DFT results

Ir2AgZn5 (I4/mmm, no. 139); r2SCAN meta-GGA; mean atomic volume: 14.1 Å3/atom
NaHSe (P21/m); DFT-LDA; elastic Debye temperature θD: 244.2 K